Computed values

Crystal & Symmetry & System & Method & Remark & Result \\
\hline
O interstitial in amorphous InGaZnO$_{4}$ (cooling rate 3 K/ps) & - & site relaxing to an O–O peroxide dimer in the 0 charge state, with neighbors Zn at 2.05 Å and In at 2.24 and 2.26 Å on one end, In at 2.13 and 2.17 Å on the other & HSE06 (relaxed in HSE06) & a learned potential made the glass; not checked against measurements, and a related check on crystals missed; one site in one model; includes a lasting rearrangement of the glass & effective U of the defect -1.04 eV \\
α-quartz SiO$_{2}$ & #154 & $\mathrm{Hg_{Si}}$ defect, net magnetization 1 μB (q = +1), 0 μB (q = 0) & HISS & it has rearranged away from the named sites; the same atoms are lower as another defect; such values missed their lab check & classical (Franck-Condon) emission energy for radiative electron capture at charge +1 6.42 eV; vertical photoionization energy for electron emission from charge state 0 8.83 eV; vertical transition energy for radiative hole capture, initial charge state 0 0.14 eV; vertical photoionization energy for hole emission from charge state +1 2.55 eV \\
gas-phase reaction Sr(dmap)2 → Sr(dmap) + dmap & - & dmap: 1-dimethylamino-2-propoxo & a collision-limit estimate on ωB97M-V//PBE0-D3(BJ) & not checked against measurements & log10 of an upper bound on the high-pressure rate constant in s⁻¹ at 200 °C -27.5; log10 of an upper bound on the high-pressure rate constant in s⁻¹ at 300 °C -18.9; log10 of an upper bound on the high-pressure rate constant in s⁻¹ at 400 °C -12.9 \\
monoclinic ZrO$_{2}$ & - & $\mathrm{C_{O}}$ defect, charge +3, at a 3-fold site of O, C1 symmetry, local vibrational mode: the 2nd highest of 2, mainly a stretch of O-C & PBEsol at r2SCAN's lattice & its lab check passed, but had no case like this & ω$_{harm}$ 970 cm⁻¹ \\